## ordered GaP₀.₅As₀.₅ (P3m1, #156), (0001) plane strained biaxially by +1%
WC results
energy difference ΔE with respect to the unstrained lattice: 2.343 meV atom⁻¹
mean biaxial stress (tension positive): 1.746 GPa

## AlGa₆AsSb₆ (Imm2, #44), under uniaxial strain of +0.5% in the [100] direction
r2SCAN results
energy difference ΔE with respect to the unstrained lattice: 0.203 meV atom⁻¹
uniaxial tensile stress (negative in compression): 0.464 GPa